DFT results

## reaction Ti(N(CH3)2)(Cp)* → Ti(N(CH3)2)* + (Cp)* on Si-terminated C54-TiSi2(111)
harmonic transition-state theory on optB88-vdW//rev-vdW-DF2 results
remark: the same calculation in rev-vdW-DF2 missed its lab check on barriers; no saddle, and the path may rise further
log10(kf/s⁻¹) at 200 °C: -4.0
log10(kf/s⁻¹) at 300 °C: -1.0
log10(kf/s⁻¹) at 400 °C: 1.2

## unsupported 8-cation-layer HfO2 (011) slab cleaved from the monoclinic P21/c phase, with 1 × (O replaced by 2 F) on each face per 37 Å² cell
r2SCAN+rVV10 results
remark: not checked against measurements; the k-mesh can miss a band edge
average ionization potential of the two surfaces: 8.27 eV
electron affinity averaged over both surfaces: 3.63 eV
theoretical Eg (counting any surface states): 4.64 eV